First-principles data

[PBEsol+D3] Au2 Ba1 Ga1 Ge1 (space group I-4m2, No. 119) (remark: doubtful: it includes the strain energy of another functional's geometry): formation energy = -0.55 eV per atom
[GGA-PBEsol] B2 Co1 Pd1 (space group P21/c, No. 14): formation energy = -0.16 eV per atom
[r²SCAN] Pd2 S3 (space group Pmmn, No. 59), sheet, 1 layer (remark: doubtful: it includes the strain energy of another functional's geometry): formation energy = -0.34 eV per atom
[GGA-PBEsol] W4PtCuAl10 (space group I4/mmm): formation energy = -0.13 eV per atom
[PET-OMAD-S (machine-learned potential)] Nb2CN (space group Imm2): formation energy = -0.85 eV per atom
[GGA-PBEsol] L12 TmIn3: formation energy = -0.43 eV per atom
[PET-MAD-S 1.6 (machine-learned potential)] Ca2 Pd9 Sb4 (space group P-3m1, No. 164): formation energy = -0.59 eV per atom
[r²SCAN] Mg1 Rh2 W1 (space group P4/mmm, No. 123): formation energy = -0.33 eV per atom
[r²SCAN] Cl1 Cs5 F4 (space group C2/m, No. 12): formation energy = -2.71 eV per atom
[rVV10] In6 S2 Se3 Te1 (space group Cm, No. 8): formation energy = -0.48 eV per atom
[HSE] Se1 Te1 Ti6 (space group Pm-3, No. 200): formation energy = -0.36 eV per atom
[r2SCAN+SOC] Cu2 S1 Te2 Zr1 (space group C2/m, No. 12) (remark: doubtful: it includes the strain energy of another functional's geometry): formation energy = -0.76 eV per atom
[PET-OMat-S (machine-learned potential)] Ir1 Pd2 Sn4 (space group R-3m, No. 166): formation energy = -0.36 eV per atom
[rSCAN] F7 Rb1 Sc2 (space group Cmmm, No. 65) (remark: doubtful: it includes the strain energy of another functional's geometry): formation energy = -4.09 eV per atom
[rVV10] Ni1 Pd1 Ta1 Te3 (space group P21/m, No. 11): formation energy = -0.31 eV per atom
[GGA-PBEsol] C2 Ge3 (space group Imm2, No. 44): formation energy = 0.48 eV per atom
[PET-OMAD-S (machine-learned potential)] In1 Ir2 Nb2 (space group P4/mbm, No. 127): formation energy = -0.39 eV per atom
[PET-OMat-S+D3(BJ) (machine-learned potential)] Au4 Cd1 Se8 Si2 Zn1 (space group Pm, No. 6): formation energy = -0.22 eV per atom
[PET-MAD-S 1.6 (machine-learned potential)] Al2 As1 In3 Sb4 (space group I-4m2, No. 119): formation energy = -0.27 eV per atom
[HSE] Sc3Cu4Si2 (space group P-62m) (remark: doubtful: it includes the strain energy of another functional's geometry): formation energy = -0.55 eV per atom
[MACE-MPA-0 (machine-learned potential)] Li3 Na1 Np1 O5 (space group Cm, No. 8): formation energy = -2.48 eV per atom
[PET-MAD-S 1.6 (machine-learned potential)] Cd2 Pb4 Se3 Te3 (space group C2, No. 5): formation energy = -0.56 eV per atom
[GGA-PBEsol] Ca3 P3 S2 Te1 Y3 (space group Cm, No. 8): formation energy = -1.74 eV per atom
[r2SCAN-L] Pt1 Se1 Te1 (space group P21/m, No. 11) (remark: doubtful: it includes the strain energy of another functional's geometry): formation energy = -0.35 eV per atom